Calculated properties

Crystal & Symmetry & System & Method & Remark & Result \\
\hline
amorphous 10:1:1 indium-gallium-zinc oxide & - & Ga atom (with a share of the trapped electrons; neighbours O at 1.84, 1.88 and 1.91 Å; nearest metal In at 2.86 Å; 1.61 Å from the defect) at an O vacancy with one H 2.7 Å away (charge -1; as H on metal; the missing O was bonded to 3 In; the metals nearest to the vacant site are Ga at 1.6 Å, In at 2.1 Å, In at 2.1 Å, In at 2.2 Å and In at 3.9 Å) & r2SCAN & not checked against measurements; a learned potential made the glass; it may ionize in a larger cell; metals trap two of the electrons, and in HSE06 such forms are almost never as stable as charge +1; without the cell's charged background, about 0.2 eV higher per unit of positive charge; with the core hole its sign may differ & initial-state Ga 1s binding-energy shift (relative to its element's mean in the defect-free film) 0.26 eV; initial-state Ga 1s binding-energy shift (relative to the same atom without the defect) 0.34 eV \\
dissociation of adsorbed CNH into adsorbed CN and H on Pt(111) & - & - & rev-vdW-DF2 & this method missed its lab check & activation barrier from the adsorbed reactant 1.12 eV \\
diamond cubic Si & Fd-3m & Au on Si's site next to interstitial Fe, charge -1, spin 2, about Cs symmetry, nucleus: Si with 4 Si at 2.34 to 2.41 Å and 1 Fe at 2.57 Å, 2.57 Å from the atom with the most spin & HSE06 & the ground state is unsure; the isotropic part lacks core polarization & principal ²⁹Si hyperfine value (smallest in size) -5.40 MHz; principal ²⁹Si hyperfine value (middle in size) -6.44 MHz; principal ²⁹Si hyperfine value (largest in size) -7.35 MHz \\
copper dialuminide (CuAl$_2$) & I4/mcm & randomly distributed W_Al substitutional defects, 18% of Al sites, equivalent to 11.9 per 100 total lattice sites & LDA on PBEsol geometries & a cell changed shape, which a film might not allow & density of states at the Fermi level 0.40 states/(eV atom) \\
silicon(IV) oxide (SiO$_2$) & P4$_1$2$_1$2 & low-cristobalite structure, sheared along [100] on the (011) plane, other five stress components relaxed & RPBE & - & true shear stress (at 42% shear strain) 13.8 GPa \\
V_O defect in the interface region of a-ZrO$_2$ on a-Al$_2$O$_3$ & - & 3-coordinated site (all Zr) in amorphous ZrO$_2$, 2.0 Å away from interface 1 & HSE06 & one site in one model; a nearby site is lower; a lower state of another sort isn't counted; not converged with the cell's size; this method missed its lab check & effective correlation energy U (charge 0) 0.38 eV \\
amorphous 5:1:6 indium-gallium-zinc oxide & - & H atom (neighbours Ga at 1.62 Å (which has 3 O), In at 2.13 Å (3 O); nearest O at 2.74 and 2.82 Å) at an O vacancy holding one H (charge 0; as H on metal; the missing O was bonded to 1 In, 1 Ga and 1 Zn; nearest metals Ga at 2.0 Å, In at 2.1 Å, Zn at 2.5 Å, Zn at 3.3 Å and Zn at 3.7 Å) & LAK on r2SCAN geometries & not checked against measurements; a learned potential made the glass; it may ionize in a larger cell; this form is never the stable one in HSE06 & isotropic ¹H hyperfine coupling 91 MHz; principal ¹H hyperfine value (smallest in size) 86.0 MHz; principal ¹H hyperfine value (middle in size) 89.0 MHz; principal ¹H hyperfine value (largest in size) 98.0 MHz \\
bcc W Σ5 (210)[001] symmetrical tilt grain boundary with Al impurity & - & solute on the W site 1.0 Å away from the interface plane, boundary area of 0.90 nm² per solute atom & r2SCAN & this method missed its lab check & segregation energy from a substitutional site in bulk W (negative if bound) -0.32 eV \\
AlN(10-10) slab whose top Al atoms each carry one NH$_2$ and whose top N atoms each carry one H & - & reaction N-H* + Si2Cl6 → N-Si(SiCl3)Cl2* + HCl (first ligand exchange; SiCl3 = trichlorosilyl), cell area 0.93 nm² & transition-state theory on r2SCAN+rVV10 & this method missed its lab check on barriers; the products lie above the transition state; the saddle may be that of another motion & log10 of the rate constant of crossing the barrier in s⁻¹ (from the adsorbed state, 100 °C) 8.1; log10 of the rate constant of crossing the barrier in s⁻¹ (from the adsorbed state, 200 °C) 9.1; log10 of the rate constant of crossing the barrier in s⁻¹ (from the adsorbed state, 300 °C) 9.8; log10 of the rate constant of crossing the barrier in s⁻¹ (from the adsorbed state, 400 °C) 10.2 \\
polar orthorhombic (Pca21) Hf$_{0.5}$Zr$_{0.5}$O$_2$ & - & epitaxial constraint: polar phase (011), biaxial strain +2%, orientation of lowest energy for this phase, 1 SQS, Hf$_{16}$Zr$_{16}$O$_{64}$ & LDA & not checked against measurements & calculated band gap 3.99 eV \\
amorphous In-Ga-O with In:Ga = 1:2 & - & In atom (bonded to 5 O; 3.84 Å from the defect) at an O vacancy (charge +2; the missing O was bonded to 1 In and 2 Ga; nearest metals In at 2.1 Å, Ga at 2.2 Å, Ga at 2.4 Å, Ga at 3.0 Å and Ga at 3.7 Å) & HSE06 on r2SCAN geometries & such values missed their lab check, which had only other elements; a learned potential made the glass; includes a lasting rearrangement of the glass & quadrupole coupling C_Q of ¹¹⁵In 194 MHz \\
gaseous Ir(NMe2)3 & - & name: tris(dimethylamido)iridium & G0W0@ωB97X-D3(BJ)//ωB97X-D3(BJ) & not checked against measurements & binding energy of occupied level 7 (counted from the highest, with levels of like energy grouped) 13.6 eV; binding energy of occupied level 8 (counted from the highest, with levels of like energy grouped) 14.9 eV; binding energy of occupied level 9 (counted from the highest, with levels of like energy grouped) 15.2 eV; binding energy of occupied level 10 (counted from the highest, with levels of like energy grouped) 15.5 eV; binding energy of occupied level 11 (counted from the highest, with levels of like energy grouped) 15.9 eV; binding energy of occupied level 12 (counted from the highest, with levels of like energy grouped) 19.9 eV \\
hafnium zirconate (HfZrO$_4$) & Pc & aluminum–hydrogen defect pair ($\mathrm{Al_{Zr}}$–$\mathrm{H_{i}}$), polar orthorhombic phase, Hf and Zr in alternate (001) planes, charge -1, spin 1/2, about C1 symmetry, nucleus: Al with 6 O at 1.88 to 2.04 Å, part of the defect, 3.91 Å from the atom with the most spin & HSE06 & this charge is never the stable one & quadrupole coupling eQVzz/h of ²⁷Al 3.18 MHz; field-gradient asymmetry η 0.60; net spin on the atom (in its Voronoi cell) 0.000 electrons \\
HfO$_2$(-111) (monoclinic, clean surface) & - & Co atom (bonded to 7 C, and to Hf of the surface) of intact adsorbed CoCp(CO)2, adsorbate coverage of 0.76 per nm² & HSE06 ΔSCF on r2SCAN+rVV10 geometries & not checked against measurements; less sure for a transition metal in a compound & core-level Co 2p3/2 binding-energy shift (relative to Co bonded to 7 C in gaseous CoCp(CO)2) -1.11 eV \\
RuO$_4$ adsorbed on the clean p(2×2) Si$_{0.5}$Ge$_{0.5}$(100) surface with buckled dimers & - & molecular adsorption, coverage 0.82 nm⁻² & HSE06-D3//r2SCAN+rVV10 & the same calculation in r2SCAN+rVV10 missed its lab check; not fully relaxed; partly dissociated, with a bond stretched by over 18%; the gap nearly closes, so it's sensitive to the cell and method; one random arrangement of the alloy; at best metastable, as a reacted form is lower in r2SCAN+rVV10 & adsorption energy (negative if bound) -6.74 eV \\
aluminium (Al) & Fm-3m & interstitial sulfur diffusion, S$_2$ atmosphere at 1 bar, treated as a dilute solid solution with no compound precipitation & r2SCAN+rVV10 + harmonic transition-state theory on rescaled r2SCAN geometries and vibrations & not checked against measurements; the barrier differs much at the rougher settings that chose the path & log10 of the permeability in atoms/(m s) (100 °C) -6.5; log10 of the permeability in atoms/(m s) (400 °C) 4.3; log10 of the permeability in atoms/(m s) (800 °C) 9.4 \\
SiH$_3$CH$_3$* → CH$_3$* + SiH$_3$* over NiSi(111) terminated by Ni and Si, iPr-amd precoverage 1.3 nm⁻² & - & 1.54 nm² cell, iPr-amd: N,N'-diisopropylacetamidinate & rev-vdW-DF2 & not checked against measurements; an adsorbed state may be short-lived & reaction energy (each species adsorbed separately) -0.87 eV \\
H–Ge(100)(2×1) with one Ge–H bond per dimer atom & - & band of the bend of GeH bonded to three Ge (16 modes per cell), 1.3 nm² surface cell & r2SCAN+rVV10 & not checked against measurements & infrared intensity (per cell, field normal to the surface) 2.3 km/mol \\
inward diffusion of N at the Ru(10-11) surface & - & the most weakly bound atom of an adsorbed layer of 10.6 N atoms/nm² (7 per cell), with the others left on the surface, from its most stable site up to 2.15 Å deep to that 2.15 to 4.3 Å deep & BEEF-vdW on rescaled rev-vdW-DF2 geometries & not checked against measurements & overall barrier (without zero-point energy) 1.35 eV \\
clean AlSb(110) & - & neutral As atom on Sb's site, 1.61 nm² cell & ωB97M-V//r2SCAN+rVV10 & r2SCAN+rVV10 missed its lab check & segregation energy from the sixth atomic layer to the top atomic layer (negative if favourable) 0.08 eV; segregation energy from the sixth atomic layer to the second atomic layer (negative if favourable) -0.05 eV; segregation energy from the sixth atomic layer to the third atomic layer (negative if favourable) 0.05 eV; segregation energy from the sixth atomic layer to the fourth atomic layer (negative if favourable) 0.00 eV \\
polar Pca2₁ phase of ZrO$_2$ with 6.25 cat.% In and compensating vacancies on 1.56% of O sites & - & epitaxial constraint: polar phase (111), biaxial strain 0%, orientation of lowest energy for this phase, 1 SQS, Zr$_{30}$In$_2$O$_{63}$ & PBEsol & not checked against measurements & shortest edge of the pseudocubic cell 5.059 Å; middle edge of the pseudocubic cell 5.085 Å; longest edge of the pseudocubic cell 5.265 Å \\
amorphous 2:1:3 indium-gallium-zinc oxide & - & Zn atom (neighbours O at 1.81, 1.86 and 2.01 Å; nearest metal In at 2.82 Å; 2.73 Å from the defect) at an O vacancy (charge +2; the missing O was bonded to 1 Ga and 2 Zn; nearest metals Zn at 2.0 Å, Ga at 2.4 Å, Zn at 2.7 Å, Zn at 2.8 Å and Ga at 3.3 Å) & r2SCAN & not checked against measurements; a learned potential made the glass; includes a lasting rearrangement of the glass; without the cell's charged background, about 0.2 eV higher per unit of positive charge; with the core hole its sign may differ & initial-state Zn 1s binding-energy shift (relative to its element's mean in the defect-free film) 0.73 eV; initial-state Zn 1s binding-energy shift (relative to the same atom without the defect) 1.10 eV \\
ZnSe (F-43m) with Ga on 1.56% of the Zn sites (3.4×10²⁰ cm⁻³) & - & periodic array of neutral dopants, at the undoped r2SCAN lattice, no spin-orbit coupling & r2SCAN & the same calculation in HSE06 missed its lab check & rise of the absorption edge (undoped host with as many electrons in rigid bands) 0.953 eV; optical effective mass (undoped host with as many electrons in rigid bands) 0.300 m_e; unscreened plasma energy (undoped host with as many electrons in rigid bands) 1.26 eV \\
oxygen vacancy with incorporated hydrogen near the interface of amorphous SiO$_2$ on amorphous InGaZnO$_4$, model 2 & - & 6.6 angstroms inside the InGaZnO$_4$ (amorphous) from interface 1 & r2SCAN & one site in one model; one charge is only metastable; the passivant doesn't stay bonded at the defect; the defect moves or rebonds away from this site; an unsure charge correction; its depth differs with its charge; the same calculation in HSE06 missed its lab check & transition level above valence band of amorphous InGaZnO4 (+3/+2) 4.10 eV; transition level above valence band of amorphous InGaZnO4 (+3/+1) 2.53 eV \\
missing O atom near the SiO$_2$-on-4H-SiC interface on the polar faces (model 3) & - & 1.9 Å into the amorphous SiO2 from interface 1, the Si face, (0001), of 4H-SiC against SiO2, total charge 0, reaction: Si-Si + H2 → Si-H + H-Si & RPBE & one path at one site in one model; not checked against measurements & energy of the transition state relative to the neutral site alone and H2 in the gas 2.07 eV; energy of the final state relative to the neutral site alone and H2 in the gas -0.21 eV \\
reaction Co(acac)3* → Co(CH3C(O)CHC(CH2)O)(acac)2* + H* on Si-terminated CoSi2(111) precovered with 2.0 N(CH3)2 per nm² & - & 1.49 nm² cell, acac: acetylacetonate & harmonic transition-state theory on RPBE//rev-vdW-DF2 & may be too fast, as any rise to the separated fragments isn't counted; the reactant is unbound in this method, so this means little & log10 of the forward rate constant in s⁻¹ (200 °C) -17.2; log10 of the forward rate constant in s⁻¹ (300 °C) -12.2; log10 of the forward rate constant in s⁻¹ (400 °C) -8.8 \\
amorphous Ga-Zn-O with Ga:Zn = 2:1 & - & O atom (neighbours Zn at 1.86 Å (which has 3 O), Ga at 1.90 Å (4 O), Ga at 1.90 Å (4 O); 3.92 Å from the defect) at an O vacancy (charge +2; the missing O was bonded to 2 Ga and 1 Zn; nearest metals Ga at 2.0 Å, Ga at 2.3 Å, Zn at 2.5 Å, Ga at 3.1 Å and Ga at 3.4 Å) & LAK with a full core hole on r2SCAN geometries & such values missed their lab check; a learned potential made the glass; includes a lasting rearrangement of the glass & shift of the onset of the O K-edge absorption (relative to the same atom without the defect) 0.07 eV; shift of the centroid of the O K-edge absorption (relative to the same atom without the defect) -0.17 eV \\
amorphous Nb2O5 & - & reaction Nb-O + CH3OH → Nb-OCH3 + H-O of one molecule with one Nb-O bond, at one 2.15 Å bond picked as typical, with the attacked Nb bonded to 6 O, and the leaving O to 3 Nb at angles of 118° and 131° to the bond & r2SCAN+rVV10 & this method missed its lab check on reaction energies; a learned potential made the glass; other bonds change too; the search is unsure in glasses with a metal; the attacked bond doesn't fully break & free energy of reaction (each gas at 1 bar, 25 °C) 1.41 eV; free energy of reaction (each gas at 1 bar, 400 °C) 2.17 eV; free energy of reaction (each gas at 1 bar, 900 °C) 3.15 eV \\
zinc blende ZnS & - & vacancy–hydrogen defect pair ($\mathrm{v_{S}}$–$\mathrm{H_{i}}$), charge -1, C2v symmetry, atom: the defect's H, with 2 Zn as neighbours & r2SCAN & the cell may be too small & bond angle Zn-H-Zn 166 degrees \\
GaSb (F-43m) with 6.25% of the Ga atoms replaced by Sn (1.1×10²¹ cm⁻³) & - & periodic impurity array (q = 0), undoped r2SCAN+rVV10 latt. params., w/o SOC & LAK on r2SCAN geometries & not checked against measurements & energy of the conduction valley at L relative to the band edge (undoped host) 0.132 eV; change on doping in the energy of the conduction valley at L relative to the band edge -0.006 eV; energy of the conduction valley at 0.81 of the way from Γ to X relative to the band edge (undoped host) 0.467 eV; change on doping in the energy of the conduction valley at 0.81 of the way from Γ to X relative to the band edge -0.044 eV \\
amorphous Ga-Zn oxide (Ga:Zn = 5:1) & - & O atom (bonded to 2 Ga and 1 Zn; 2.90 Å from the defect) at an O vacancy holding one H (charge +1; as H on metal; the missing O was bonded to 3 Ga; nearest metals Ga at 1.8 Å, Ga at 2.3 Å, Ga at 3.1 Å, Zn at 3.1 Å and Ga at 3.5 Å) & r2SCAN & such values missed their lab check; a learned potential made the glass & quadrupole coupling C_Q of ¹⁷O 5.29 MHz; field-gradient asymmetry η 0.69 \\
16-formula-unit rock-salt MgO supercell with 1 B_Mg and 1 Li_Mg & - & Cm symmetry, lowest in energy of the configurations tested, zero-stress cell, axes a$_{pc}$ ≤ b$_{pc}$ ≤ c$_{pc}$, single domain at constant strain and 0 K & PBEsol & the same calculation in r2SCAN+rVV10 missed its lab check; r2SCAN+rVV10 misses the rise in permittivity seen in real (Be,Mg)O films & mean static permittivity 10.3; static permittivity along a 10.1; static permittivity along b 10.1; static permittivity along c 10.8 \\